Simulation summary

When gaseous WO2(OH)(OtBu) (name: (tert-butoxo)(hydroxo)dioxotungsten) is calculated with ωB97X-D3(BJ), the shortest W-O distance (center to ligand) is 1.707 Å, the longest W-O distance (center to ligand) is 1.891 Å, the smallest O-W-O angle is 108 degrees and the largest O-W-O angle is 110 degrees.
We ran PBE0-D3(BJ) on gaseous W(OH)5 and found that its shortest W-O distance (centre to ligand) is 1.851 Å, its longest W-O distance (centre to ligand) is 1.915 Å, its intrinsic atomic orbital charge on the central W is 1.90 e and its Bader charge on the central W is 2.83 e.
When gaseous WOCl4(thf) (thf: tetrahydrofuran) is calculated with PBE0-D3(BJ), the shortest W-O distance (centre to ligand) is 1.666 Å, the longest W-O distance (centre to ligand) is 2.365 Å, the W-Cl distance (centre to ligand) is 2.306 Å, the intrinsic atomic orbital charge on the central W is 1.55 e and the Bader charge on the central W is 2.74 e.
When gaseous WOF4(OMe2) is calculated with PBE0-D3(BJ), the shortest W-O distance (centre to ligand) is 1.672 Å, the longest W-O distance (centre to ligand) is 2.365 Å, the W-F distance (centre to ligand) is 1.855 Å, the intrinsic atomic orbital charge on the central W is 2.25 e and the Bader charge on the central W is 3.32 e.
We ran PBE0-D3(BJ) on gaseous W(OMe)6 and found that its shortest W-O distance (centre to ligand) is 1.887 Å, its longest W-O distance (centre to ligand) is 1.906 Å, its intrinsic atomic orbital charge on the central W is 2.02 e and its Bader charge on the central W is 3.21 e.
When gaseous WOCl4(OH2) (name: aquatetrachlorooxotungsten) is calculated with ωB97X-D3(BJ), the shortest W-O distance (center to ligand) is 1.663 Å, the longest W-O distance (center to ligand) is 2.410 Å, the shortest W-Cl distance (center to ligand) is 2.283 Å, the longest W-Cl distance (center to ligand) is 2.315 Å, the smallest Cl-W-Cl angle is 88 degrees and the largest Cl-W-Cl angle is 162 degrees.
We ran PBE0-D3(BJ) on gaseous WO(OH)4 and found that its shortest W-O distance (centre to ligand) is 1.684 Å, its longest W-O distance (centre to ligand) is 1.927 Å, its intrinsic atomic orbital charge on the central W is 2.06 e and its Bader charge on the central W is 3.11 e.
When gaseous WOCl4(OMe2) (name: tetrachloro(dimethyl ether)oxotungsten) is calculated with ωB97X-D3(BJ), the shortest W-O distance (center to ligand) is 1.662 Å, the longest W-O distance (center to ligand) is 2.411 Å, the W-Cl distance (center to ligand) is 2.300 Å, the smallest Cl-W-Cl angle is 88 degrees, the largest Cl-W-Cl angle is 163 degrees and the smallest Cl-W-O angle is 81 degrees.